* Cu2Te3Ti (space group C2/m): r²SCAN+rVV10 crystal elongation from the Wulff construction 1.12, flatness of the crystal's equilibrium form 1.868, percentage of total facet area from the dominant form in the equilibrium morphology 43 %, weighted surface energy of the Wulff shape 0.45 J m-2, E_form (5 nm NP) -0.390 eV/atom, sphericity of the Wulff shape 0.83
* ordered Ta0.75Nb0.25C (space group Cmmm): DFT-r2SCAN crystal elongation from the Wulff construction 1, flatness of the crystal's equilibrium form 1.038, weighted surface energy of the Wulff shape 1.65 J m-2, E_form (5 nm NP) -0.507 eV/atom, sphericity of the Wulff shape 0.81
* Fe5Ni (space group Cmmm): DFT-r2SCAN crystal elongation from the Wulff construction 1, flatness of the crystal's equilibrium form 1.02, weighted surface energy of the Wulff shape 2.502 J m-2, E_form (5 nm NP) 0.181 eV/atom, sphericity of the Wulff shape 0.96
* Bi5S7 (space group C2/m): r²SCAN+rVV10 crystal elongation from the Wulff construction 1.22, flatness of the crystal's equilibrium form 1.018, percentage of total facet area from the dominant form in the equilibrium morphology 18 %, weighted surface energy of the Wulff shape 0.37 J m-2, E_form (5 nm NP) -0.295 eV/atom, sphericity of the Wulff shape 0.94
* As2CoZr6 (space group P-62m): DFT-r2SCAN crystal elongation from the Wulff construction 1.11, flatness of the crystal's equilibrium form 1, percentage of total facet area from the dominant form in the equilibrium morphology 43 %, weighted surface energy of the Wulff shape 1.71 J m-2, E_form (5 nm NP) -0.522 eV/atom, sphericity of the Wulff shape 0.96
* Ba3Y2O6 (space group I4/mmm): r²SCAN+rVV10 crystal elongation from the Wulff construction 1.01, flatness of the crystal's equilibrium form 1, percentage of total facet area from the dominant form in the equilibrium morphology 51 %, weighted surface energy of the Wulff shape 0.85 J m-2, E_form (5 nm NP) -3.168 eV/atom, sphericity of the Wulff shape 0.914
* Ge64Mg (space group P-43m): r²SCAN+rVV10 crystal elongation from the Wulff construction 1, flatness of the crystal's equilibrium form 1, weighted surface energy of the Wulff shape 1.124 J m-2, E_form (5 nm NP) 0.230 eV/atom, sphericity of the Wulff shape 0.98
* CuIn2Y (space group I4/mmm): r²SCAN+rVV10 crystal elongation from the Wulff construction 1, flatness of the crystal's equilibrium form 1.11, percentage of total facet area from the dominant form in the equilibrium morphology 31 %, weighted surface energy of the Wulff shape 1.269 J m-2, E_form (5 nm NP) -0.251 eV/atom, sphericity of the Wulff shape 0.96
* Ca3Mn4NdO12 (space group Pm): DFT-r2SCAN crystal elongation from the Wulff construction 1.06, flatness of the crystal's equilibrium form 1.007, weighted surface energy of the Wulff shape 1.38 J m-2, E_form (5 nm NP) -2.608 eV/atom, sphericity of the Wulff shape 0.95
* rock-salt SnSb (space group Fm-3m): r²SCAN+rVV10 crystal elongation from the Wulff construction 1, flatness of the crystal's equilibrium form 1, percentage of total facet area from the dominant form in the equilibrium morphology 66 %, weighted surface energy of the Wulff shape 0.509 J m-2, E_form (5 nm NP) 0.116 eV/atom
* Eu4OSb2 (space group I4/mmm): DFT-r2SCAN crystal elongation from the Wulff construction 1, flatness of the crystal's equilibrium form 1.46, percentage of total facet area from the dominant form in the equilibrium morphology 36 %, weighted surface energy of the Wulff shape 0.64 J m-2, E_form (5 nm NP) -1.661 eV/atom, sphericity of the Wulff shape 0.90
* Sc3Cu4Si4 (space group Immm): r²SCAN+rVV10 crystal elongation from the Wulff construction 1.01, flatness of the crystal's equilibrium form 1.1, percentage of total facet area from the dominant form in the equilibrium morphology 39 %, weighted surface energy of the Wulff shape 1.886 J m-2, E_form (5 nm NP) -0.444 eV/atom, sphericity of the Wulff shape 0.95
* CrNi6Sn (space group P4/mmm): DFT-r2SCAN crystal elongation from the Wulff construction 1, flatness of the crystal's equilibrium form 1.12, weighted surface energy of the Wulff shape 1.92 J m-2, E_form (5 nm NP) 0.144 eV/atom, sphericity of the Wulff shape 0.93
* Eu4H9 (space group I4/mmm): DFT-r2SCAN crystal elongation from the Wulff construction 1, flatness of the crystal's equilibrium form 1.05, weighted surface energy of the Wulff shape 0.584 J m-2, E_form (5 nm NP) -0.570 eV/atom
* I3In2Li (space group Pnma): r²SCAN+rVV10 crystal elongation from the Wulff construction 1.005, flatness of the crystal's equilibrium form 1.16, percentage of total facet area from the dominant form in the equilibrium morphology 27 %, weighted surface energy of the Wulff shape 0.20 J m-2, E_form (5 nm NP) -0.702 eV/atom, sphericity of the Wulff shape 0.94
* Sc5S7 (space group C2/m): r²SCAN+rVV10 crystal elongation from the Wulff construction 1.01, flatness of the crystal's equilibrium form 1.17, percentage of total facet area from the dominant form in the equilibrium morphology 40 %, weighted surface energy of the Wulff shape 0.815 J m-2, E_form (5 nm NP) -2.063 eV/atom, sphericity of the Wulff shape 0.89
* In2NSc4 (space group I4/mmm): r²SCAN+rVV10 crystal elongation from the Wulff construction 1, flatness of the crystal's equilibrium form 1.792, percentage of total facet area from the dominant form in the equilibrium morphology 45 %, weighted surface energy of the Wulff shape 1.23 J m-2, E_form (5 nm NP) -0.735 eV/atom, sphericity of the Wulff shape 0.87
* BMnY (space group P4/nmm): r²SCAN+rVV10 crystal elongation from the Wulff construction 1, flatness of the crystal's equilibrium form 1.89, percentage of total facet area from the dominant form in the equilibrium morphology 38 %, weighted surface energy of the Wulff shape 1.60 J m-2, E_form (5 nm NP) -0.100 eV/atom, sphericity of the Wulff shape 0.88
* B6Fe5 (space group Cmmm): DFT-r2SCAN crystal elongation from the Wulff construction 1.1, flatness of the crystal's equilibrium form 1.08, weighted surface energy of the Wulff shape 1.891 J m-2, E_form (5 nm NP) -0.062 eV/atom
* Cu2LaSn2 (space group P4/nmm): DFT-r2SCAN crystal elongation from the Wulff construction 1.02, flatness of the crystal's equilibrium form 1, percentage of total facet area from the dominant form in the equilibrium morphology 28 %, weighted surface energy of the Wulff shape 1.00 J m-2, E_form (5 nm NP) -0.335 eV/atom, sphericity of the Wulff shape 0.97
* AsScTe (space group Pnma): r²SCAN+rVV10 crystal elongation from the Wulff construction 1.123, flatness of the crystal's equilibrium form 1.07, percentage of total facet area from the dominant form in the equilibrium morphology 31 %, weighted surface energy of the Wulff shape 0.81 J m-2, E_form (5 nm NP) -0.995 eV/atom, sphericity of the Wulff shape 0.95
* CsNdZnTe3 (space group Cmcm): r²SCAN+rVV10 crystal elongation from the Wulff construction 1.13, flatness of the crystal's equilibrium form 1.44, percentage of total facet area from the dominant form in the equilibrium morphology 38 %, weighted surface energy of the Wulff shape 0.37 J m-2, E_form (5 nm NP) -1.194 eV/atom, sphericity of the Wulff shape 0.882
* YCuZnAs2 (space group P3m1): r²SCAN+rVV10 crystal elongation from the Wulff construction 1.05, sphericity of the Wulff shape 0.85
* CuGe2As3 (space group Cc): r²SCAN+rVV10 crystal elongation from the Wulff construction 1.03, flatness of the crystal's equilibrium form 1.022, weighted surface energy of the Wulff shape 0.87 J m-2, E_form (5 nm NP) 0.092 eV/atom, sphericity of the Wulff shape 0.96